trigonal Zr₂S₃Te (P3m1) was studied in PBE+D3(BJ), where its volume equals 24 Å³/atom.

Within PBE, trigonal Mg₃SSeTe (P3m1) is found to have a static permittivity of 8.

Within PBE, orthorhombic Ga₃AsSb₂ (Imm2) (-1.6% uniaxial strain along [100]) is found to have a volume of 28 Å³/atom.

MnPd (Pm-3m) was studied in PBEsol (remark: not the ground state; doubtful), where its spin polarisation near the Fermi level equals -45.92 %.

BaSr3F8 (Pm-3m) was studied in PBE, where its volume equals 18 Å³/atom.

SbB3N4 (Imm2) was studied in PBE+D3(BJ), where its density equals 3.346 g/cm³, its mean distance to the nearest neighbour equals 1.480 Å, its lattice constant a equals 2.638 Å, its lattice constant b equals 12.85 Å, its lattice constant c equals 6.155 Å and its mean distance from the Sb site to its 3 nearest neighbours equals 2.236 Å.

Within SevenNet-0 (machine-learned potential), NaKCl2 (P4/mmm) is found to have an energy of formation of -1.9 eV/atom.

YAl5N6 (P3m1) was studied in r2SCAN, where its theoretical band gap equals 3.0 eV.